Simulation summary

* amorphous HfO2 with 6.7 OH per nm², full inhibitor layer of iodoethane (bound by EtI → C2H5* + I*), 1.19 nm² cell, 1.7 molecules per nm²: rev-vdW-DF2//r²SCAN+rVV10 (remark: r2SCAN+rVV10 missed its lab check on layers' densities and losses; one patch of a glass that a learned potential made) reaction energy per molecule, averaged over the layer -1.08 eV, adsorption reaction energy of the weakest-bound molecule in the layer (negative = exothermic) -1.00 eV
* silicon (Si), substitutional selenium dopant (Se_Si), charge +1, spin 1/2, about Td symmetry, nucleus: Si with 4 Si at 2.36 Å, 5.92 Å from the atom with the most spin, mean of 24 alike: HSE06 spin-up minus spin-down electron count in the atom's Voronoi cell 0.001 electrons
* CO⁺ formation by elimination of neutral Co(CO)(NO)(NH₃) from gas-phase Co(CO)₂(NO)(NH₃)⁺: ωB97M-V//ωB97X-D3(BJ) (remark: not checked against measurements; spin-contaminated) dissociation energy (T = 0 K) 8.61 eV
* shorted TaN/HfO₂/TaN ferroelectric capacitor (Pca21 film, all layers (001)-oriented), 8 cation planes thick, rock-salt TaN strained to fit the film, abrupt single-domain model, polarization counted from cubic fluorite: r²SCAN+rVV10 (remark: not checked against measurements; the electrode is strained by up to 6.4%; an electrode reconstructed) film-center-to-bulk ratio of out-of-plane polarization 87 %